crystal & symmetry & case & theory & computed energy gap [eV] \\
\hline
In3BiSe & P2_1/m & (100)-oriented surface, d_slab = 6.5 Å & HSE06 hybrid DFT & 0.00 \\